optB88-vdW//rev-vdW-DF2 gives Al(C2H5)Br2 adsorbed on Al-terminated γ-TiAl(110) (remark: the same calculation in rev-vdW-DF2 missed its lab check) an adsorption energy (negative if bound) of -1.88 eV and a formation energy (against Al(s), HBr(g), CH4(g) and H2(g)) of -2.87 eV.
r2SCAN+rVV10//rev-vdW-DF2 predicts that SiCl/Rh(211) (1.07 nm² cell) (remark: the surface itself rearranges; the slab's lower magnetic state isn't used) has a mean formation energy per adsorbate (11.2 per nm², against SiH4(g), HCl(g) and H2(g)) of -2.66 eV.
DD-RSH-CAM predicts that a Mg-for-Y substitution in YAl<sub>3</sub>N<sub>4</sub> [Cm, monoclinic] (an ordered alloy) (remark: this method missed its lab check) has a highest stable charge of 1 e and a lowest stable charge of -1 e.
ωB97M-V//ωB97X-D3(BJ) predicts that the dipolar dissociation (DD) channel e⁻ + HfO(OH) → [OH]⁻ + [HfO]⁺ + e⁻ (gas phase) (remark: not checked against measurements) has a thermochemical threshold energy at 0 K of 10.88 eV.
B2GP-PLYP-D3(BJ)//ωB97X-D3(BJ) predicts that the gas-phase dissociation MoO2Cl(OH) → MoO2Cl + OH (remark: not checked against measurements) has a bond dissociation energy at 0 K of 4.68 eV.
r2SCAN+rVV10 predicts that Sn replacing one Ge atom in isolated 1L puckered GeS (remark: not checked against measurements) has a formation energy when neutral (from α-Sn and diamond-structure Ge) of -0.39 eV.
Experiment gives LuAg2 (I4/mmm) a = 3.628, c = 9.113 Å (MoSi2 type). PBEsol gives LuAg2 [I4/mmm] a lattice constant a of 3.602 Å and a lattice constant c of 9.014 Å.
r2SCAN on r2SCAN+rVV10 geometries gives the reaction Si-H + NH3 → Si-NH2 + H2 of one molecule with one Si-H bond in amorphous Si<sub>44</sub>N<sub>62</sub>H<sub>26</sub> (a model of SiN:H at 20 at.% H concentration) (at one 1.48 Å bond picked as typical, with the attacked Si bonded to H at 1.48, N at 1.71, N at 1.75 and N at 1.75 Å, and the leaving H to 1 Si) (remark: not checked against measurements; the glass is a bond-switching model) an energy of the molecule beside the bond before it reacts (relative to the free gas and the empty glass) of 0.17 eV.
RPBE//r2SCAN+rVV10 gives TiN(111), with a full layer of O in the places of the next N, after adsorbing 3.2 Cl per nm² (0.93 nm² cell) (remark: a rebuilt layer, which a real surface needn't reach) a work function of 5.67 eV and a change in work function from the unmodified surface of 0.30 eV.
ωB97X-D3(BJ) predicts that gaseous IrF3(NH2)⁺ (triplet, cation of: amidotrifluoroiridium) (remark: a ground state's spin is unsure) has a Hirshfeld charge on the Ir atom of 0.81 e, a least positive Hirshfeld charge on one F atom of -0.10 e, a most positive Hirshfeld charge on one F atom of -0.07 e, a Hirshfeld charge on the amido ligand of 0.46 e, a Hirshfeld spin population on the Ir atom of 1.80 and a Hirshfeld spin population on each F atom of 0.27.
transition-state theory on HSE06-D3(BJ)//r2SCAN+rVV10 predicts that the reaction SiH3CH3(g) → SiH2CH3* + H* (dissociative adsorption; SiH2CH3 goes to the Ge atom and H to the Si atom) at two bonded surface atoms (bare Si and bare Ge) on otherwise hydrogen-covered silicon (110) surface (1.25 nm² cell) (remark: r2SCAN+rVV10 missed its lab check on barriers) has a log10 of the rate constant of crossing the barrier in s⁻¹ (from the adsorbed state, 800 °C) of 10.2 and a log10 of the rate constant of crossing the barrier in s⁻¹ (from the adsorbed state, 1000 °C) of 10.5.
PBEsol gives the aluminum adatom on a (210)-oriented, Al-terminated surface of CsCl-structure RhAl (ideal cut, lowest-energy termination) (remark: not checked against measurements) an effective formation energy (against the bulk, stoichiometric crystal at 300 °C) of 1.34 eV.
optB88-vdW//r2SCAN+rVV10 predicts that the reaction C5H9O2* + H2O → tBuCOOH + OH* at a full inhibitor layer of pivalic acid (bound by tBuCOOH + NH2* → C5H9O2* + NH3; 3.4 per nm²) on amorphous Si3N4 with 4.3 NH2 and 4.3 NH per nm² (1.16 nm² cell) (remark: r2SCAN+rVV10 missed its lab check on layers' densities and losses; its edge-sharing tetrahedra may be unusually reactive; one patch of a glass that a learned potential made; the slab has a lower form) has a reaction energy (from the separated reactants to the adsorbed products) of -0.90 eV, a reaction energy (from the separated reactants to the separated products) of 0.23 eV and a desorption energy of the gaseous product of 1.13 eV.
HSE06 (partly with r2SCAN force constants) + T-matrix and Boltzmann transport gives a N-for-O substitution in β-Ga<sub>2</sub>O<sub>3</sub> [C2/m, monoclinic] (threefold (two tetrahedral Ga neighbors) O site, charge +1, N relaxed off the site, no free-carrier scattering, 1e20 defects/cm³) (remark: the same calculation in r2SCAN missed its lab check on dopants that give free carriers; the defect's scattering is probably a little low; the longest shear waves are probably too slow) a mean phonon-defect scattering rate from the force-constant change alone (1 THz) of 0.16 ns⁻¹.
r2SCAN predicts that a Ga atom (bonded to 4 O; 3.22 Å from the defect) at an O vacancy holding one H (charge -1; as H on metal; the missing O was bonded to 1 Ga and 2 Zn; nearest metals Ga at 1.7 Å, Zn at 1.9 Å, Zn at 2.1 Å, Ga at 3.2 Å and Ga at 3.6 Å) in a-InGaZnO<sub>4</sub> (remark: such values missed their lab check; a learned potential made the glass; it may ionize in a larger cell; metals trap two of the electrons, and in HSE06 such forms are almost never as stable as charge +1) has a quadrupole coupling C_Q of ⁷¹Ga of -28.3 MHz and a field-gradient asymmetry η of 0.29.
LAK on r2SCAN geometries predicts that a Ga atom (bonded to 4 O; 2.35 Å from the defect) at an O vacancy holding one H (charge +1; as H on metal; the missing O was bonded to 3 Ga; nearest metals Ga at 2.0 Å, Ga at 2.2 Å, Ga at 2.7 Å, Ga at 3.0 Å and Ga at 3.3 Å) in indium gallium oxide (amorphous, 1 In per 5 Ga) (remark: such values missed their lab check; a learned potential made the glass; includes a lasting rearrangement of the glass) has a quadrupole coupling C_Q of ⁷¹Ga of 20.4 MHz.
B2GP-PLYP-D3(BJ)//ωB97X-D3(BJ) gives gas-phase CHCl⁺ formation via e⁻ + C<sub>2</sub>HCl<sub>3</sub> → CCl<sub>2</sub> + CHCl⁺ + 2e⁻ (parent molecule: trichloroethylene) (remark: this method's mean absolute error is over its lab check's limit) a thermochemical threshold energy at 0 K of 14.91 eV.
PBEsol ΔSCF on HSE06 geometries predicts that a Si atom (bonded to 4 O at 1.58 to 1.61 Å; 5.4 Å into the amorphous SiO2 from the interface) in a stack of SiO<sub>2</sub> on (1-100)-oriented GaN (remark: atoms' shifts narrowly missed their lab check; one small model of the interface; the frozen core made Si's shifts 12% too large in test molecules) has a core-level Si 2p binding-energy shift (relative to the mean line inside the amorphous SiO2) of -0.19 eV, an initial-state part of the Si 2p shift (relative to the mean line inside the amorphous SiO2) of -0.22 eV and a final-state (screening) part of the Si 2p shift (relative to the mean line inside the amorphous SiO2) of 0.03 eV.
r2SCAN predicts that an In atom (bonded to 5 O; 2.71 Å from the defect) at interstitial H (charge -1; as a hydroxyl; nearest metals Ga at 2.3 Å, In at 2.5 Å, In at 2.7 Å, In at 2.7 Å and In at 2.9 Å) in indium gallium oxide (amorphous, 1 In per 1 Ga) (remark: such values missed their lab check, which had only other elements; a learned potential made the glass; metals trap two of the electrons, and in HSE06 such forms are almost never as stable as charge +1) has a quadrupole coupling C_Q of ¹¹⁵In of -194 MHz and a field-gradient asymmetry η of 0.88.
optB88-vdW//r2SCAN+rVV10 predicts that the reaction Ru(tmm)(CO)3 → Ru(tmm)(CO)2* + CO* (Ru(tmm)(CO)3 = tricarbonyl(trimethylenemethane)ruthenium) at a full inhibitor layer of methanethiol (bound by MeSH → CH3S* + ½ H2; 6.3 per nm²) on clean Ru(0001) surface (1.57 nm² cell) (remark: not checked against measurements; from a constrained structure, not a true saddle; the inhibitors move aside, over an unknown barrier; the top may be a constrained point on the way into the layer) has a transition-state energy (relative to the separated reactants) of 1.64 eV and a shift of the transition-state energy by the inhibitor (inhibited less uninhibited surface, each at its best site) of 4.79 eV.
rev-vdW-DF2 gives the band of the Si-H stretch of SiH bonded to three Si (one mode per cell) at the reacting site before the step SiH2Cl2(g) → SiHCl2* + H* (at two bonded surface atoms (bare Ge and bare Ge)) on Si(110) slab with H atoms on the remaining surface sites (1.3 nm² cell) (remark: not checked against measurements) an infrared intensity (per cell, field normal to the surface) of 11 km/mol.
r2SCAN molecular dynamics predicts that the recoil ejection of Al from the surface of bare Al(100) (kick along the outward normal to the Al atom, which has 8 Al-Al bonds to the surface and is outermost, 1.27 nm² cell at 0 K, one trajectory after a recoil of 4.473 eV) has a force pulling the Al back (at 9.34 fs) of 0.82 eV/Å, a force pulling the Al back (at 19.43 fs) of 1.04 eV/Å, a force pulling the Al back (at 28.42 fs) of 1.11 eV/Å, a force pulling the Al back (at 40.16 fs) of 1.14 eV/Å, a force pulling the Al back (at 53.35 fs) of 1.12 eV/Å and a force pulling the Al back (at 65.9 fs) of 1.04 eV/Å.
r2SCAN + Boltzmann transport with a constant mean free path gives PtTe<sub>2</sub> [P-3m1, trigonal] (r2SCAN structure) (remark: not checked against measurements; without dispersion, so weakly bound layers or chains may lie too far apart) a transverse orbital magnetoresistance Δρ/ρ (averaged over three axes, with field times mean free path at 100 T nm) of 1.9 %, a transverse orbital magnetoresistance Δρ/ρ (averaged over three axes, with field times mean free path at 1000 T nm) of 65 %, a longitudinal orbital magnetoresistance Δρ/ρ (averaged over three axes, with field times mean free path at 100 T nm) of 1.5 % and a longitudinal orbital magnetoresistance Δρ/ρ (averaged over three axes, with field times mean free path at 1000 T nm) of 50 %.
CCSD(T)//ωB97X-D3(BJ) predicts that the gas-phase dissociative electron attachment e⁻ + AlF3(NHMe2) → AlF3⁻ + HNMe2 (remark: not checked against measurements) has a thermochemical threshold energy at 0 K of 1.02 eV.
r2SCAN predicts that an In atom (bonded to 5 O; 2.65 Å from the defect) at interstitial H (charge +1; as a hydroxyl; nearest metals Zn at 2.3 Å, In at 2.6 Å, In at 2.8 Å, Ga at 2.8 Å and Zn at 3.3 Å) in amorphous In-Ga-Zn oxide (In:Ga:Zn = 1:1:2) (remark: such values missed their lab check, which had only other elements; a learned potential made the glass) has a quadrupole coupling C_Q of ¹¹⁵In of 229 MHz and a field-gradient asymmetry η of 0.78.
r2SCAN gives the Σ7 (321)[-111] symmetric tilt grain boundary in rock-salt HfN (remark: not checked against measurements) a work of separation of 2.82 J/m².
r2SCAN+rVV10 gives the reaction Si-O + HCl → Si-Cl + H-O of one molecule with one Si-O bond in methyl-terminated OSG (SiCOH) with Me/Si = 1.0 (Si<sub>22</sub>C<sub>22</sub>O<sub>33</sub>H<sub>66</sub> cell) (at one 1.64 Å bond picked for a low transition state, with the attacked Si bonded to O at 1.61, O at 1.64, O at 1.64 and C at 1.84 Å, and the leaving O to 2 Si at an angle of 127° to the bond, at the transition state) (remark: the glass is a bond-switching model) a distance from the attacked Si to the leaving O of 2.02 Å, a distance from the attacked Si to the molecule's Cl of 2.34 Å, a distance from the molecule's Cl to the transferred H of 2.18 Å and a distance from the leaving O to the transferred H of 0.98 Å.
ωB97M-V/C-PCM//B3LYP-D4 gives the H<sub>2</sub>SO<sub>4</sub>-aided aqueous reaction of water with the SiO<sub>2</sub> model cluster SiF<sub>3</sub>-OSi(OH)<sub>3</sub> that breaks the Si–O bond (3 further explicit waters, etchant at 1 mol/L, its parts already together, an alternative to the lowest path found, associative path) (remark: this method missed its lab check; rough, as a constrained structure stands in for a saddle; the vibrations don't confirm a saddle) a Gibbs energy barrier at 25 °C (largest rise from the reactants or any minimum reached first) of 61.2 kJ/mol.
r2SCAN-D4//ωB97X-D3(BJ) gives the gas-phase dissociation WCp(CO)(NO) → W(CO)(NO) + Cp (remark: not checked against measurements; the double hybrid and the other functionals disagree; a ground state's spin is unsure) a bond dissociation energy at 0 K of 4.85 eV.
r2SCAN+rVV10 predicts that PH3 adsorbed on bare α-MoO3(010) (coverage 0.77 per nm², intact) has a net Bader charge on the adsorbate of 1.62 e, a vacuum level shift on adsorption of -1.18 eV and a magnitude of the adsorbate's Hirshfeld spin moment of 0.01 μB.
r2SCAN gives the 180° domain wall on (010) in polar orthorhombic (Pca21) HfO2 (with the tetragonal pattern kept and the polar layers in register, at +1% biaxial strain across the polar axis) (remark: not checked against measurements) a wall energy of 335.4 mJ/m², a barrier for the whole wall to move one step (with oxygen staying in its cation tetrahedron) of 98.8 mJ/m² and a change in polarization across the wall (with oxygen staying in its cation tetrahedron) of 96.6 μC/cm².
transition-state theory on r2SCAN+rVV10 gives one Cu adatom on the Au(111) surface biaxially compressed by 3% (remark: not checked against measurements; only a scale, as the barrier is under 3 kT) a rate per path of hopping in the easiest direction (25 °C) of 2.5e+11 s⁻¹, a rate per path of hopping in the easiest direction (100 °C) of 3.9e+11 s⁻¹, a rate per path of hopping in the easiest direction (250 °C) of 6.7e+11 s⁻¹ and a rate per path of hopping in the easiest direction (400 °C) of 8.9e+11 s⁻¹.